| Compound | Symmetry | Case | Theory | Remark | Average strain perpendicular to the loading direction [%] |
|---|---|---|---|---|---|
| trigonal hafnium tantalum carbide (HfTa2C3) | P-3m1, #164 | -1.5% uniaxial strain along [1-100] | GGA-PBEsol | - | 0.367 |
| trigonal Zn2SbBr | P3m1, #156 | +1% uniaxial strain along [1-100] | PBE+D3(BJ) | - | -0.454 |
| tetragonal barium strontium hafnium oxide (BaSrHf2O6) | P4/mmm, #123 | +1.2% uniaxial strain along [110] | GGA-PBEsol | - | -0.345 |
| Sr2FeCuO6 | Fm-3m | -1.2% uniaxial strain along [111] | GGA-PBEsol | doubtful | 0.344 |
| tetragonal sodium copper selenide (NaCuSe) | P4/nmm, #129 | +2.4% uniaxial strain along [110] | GGA-PBEsol | doubtful | -0.905 |
| trigonal barium manganese tin oxide (Ba2MnSnO6) | P-3m1, #164 | +1% uniaxial strain along [0001] | GGA-PBE | - | -0.095 |
| tetragonal Co-Ni-Cu compound CoNi6Cu | P4/mmm, #123 | -0.8% uniaxial strain along [001] | GGA-PBEsol | doubtful | 0.284 |
| trigonal RbNaCO3 | P3m1, #156 | -0.5% uniaxial strain along [0001] | GGA-PBEsol | - | 0.084 |
| rhombohedral manganese cobalt silver antimonide (Mn2CoAgSb2) | R3m, #160 | -1% uniaxial strain along [11-20] | GGA-PBE | - | 0.384 |
| tetragonal lanthanum scandium niobium oxide (LaScNb2O8) | I-4, #82 | -1.5% uniaxial strain along [001] | GGA-PBEsol | - | 0.357 |
| tetragonal copper zinc gallium sulfide (CuZn2GaS4) | I-42m, #121 | -0.75% uniaxial strain along [001] | GGA-PBEsol | - | 0.285 |
| LaAgTa2O7 | I-4m2 | -1% uniaxial strain along [110] | GGA-PBE | - | 0.363 |
| NbSSe | P-6m2 | +0.5% uniaxial strain along [1-100] | PBE+D3(BJ) | - | -0.117 |
| tetragonal niobium phosphide (NbP) | I41md, #109 | -1% uniaxial strain along [001] | GGA-PBEsol | - | 0.248 |
| tetragonal sodium strontium vanadium oxide (Na2SrV4O12) | P4/nbm, #125 | -3% uniaxial strain along [110] | GGA-PBEsol | - | 0.987 |
| hexagonal Ti3Co3GeSi2 | P-62m, #189 | +2% uniaxial strain along [1-100] | GGA-PBE | - | -0.569 |
| tetragonal Al-Cu compound AlCu | P4/mmm, #123 | -0.75% uniaxial strain along [110] | GGA-PBEsol | - | 0.248 |
| 2H-tungsten diselenide | P63/mmc, #194 | -0.8% uniaxial strain along [1-100] | PBE+D3(BJ) | - | 0.134 |
| hexagonal Sr2Y2CP2 | P-6m2, #187 | -1.5% uniaxial strain along [1-100] | GGA-PBEsol | - | 0.564 |
| rhombohedral magnesium metastannate (MgSnO3) | R3c, #161 | -1% uniaxial strain along [0001] | GGA-PBEsol | - | 0.250 |
| 24R-silicon carbide | - | +1.2% uniaxial strain along [1-100] | GGA-PBE | - | -0.166 |
| trigonal cadmium zinc sulfide (CdZn3S4) | P3m1, #156 | +2.4% uniaxial strain along [1-100] | GGA-PBEsol | - | -0.723 |
| trigonal Ti-Ta-W compound TiTaW2 | P-3m1, #164 | -1% uniaxial strain along [11-20] | GGA-PBEsol | - | 0.345 |
| tetragonal chromium iron carbide (Cr2Fe2C) | P4/mmm, #123 | +2% uniaxial strain along [001] | GGA-PBE | doubtful | -0.264 |